DFT results

CoCp2 adsorbed on α-quartz SiO2(0001) with 9.7 geminal silanols per nm², molecular adsorbate, areal density 0.70 nm⁻² by r2SCAN+rVV10 → shortest nonbonded distance from adsorbate Co to surface H 2.64 Å, largest change in Co-C bond length on adsorption 0.065 Å, largest change in C-C bond length on adsorption -0.029 Å